{"compound": "low-cristobalite SiO2(101) (single-silanol coverage: 4.9 nm⁻²)", "system": "band of the O-H stretch of OH bonded to Si and Zr (one mode per cell) at the reacting site before the step Zr-O-H* + Hf(NMe2)4 → Zr-O-Hf(NMe2)3* + HNMe2 (earlier: ZrCl4 binds at O-H and loses Cl as HCl, then H2O replaces the grafted group's Cl with OH, releasing HCl (three times)), 1.6 nm² cell", "method": "PBEsol", "remark": "not checked against measurements; rough, from few k-points", "IR band intensity per simulation cell (sum over both field directions parallel to the surface) [km/mol]": 160}
{"compound": "otherwise H-passivated (110) surface of Si", "system": "band of the symmetric B-H stretch of BH2 bonded to two Ge (one mode per cell) at the reacting site after the step B2H6(g) → BH3* + BH3(g) (at two bonded surface atoms (bare Ge and bare Ge)), 1.3 nm² cell", "method": "r2SCAN+rVV10", "remark": "not checked against measurements; the product may have lower forms", "I_IR per cell (E ⊥ surface) [km/mol]": 19}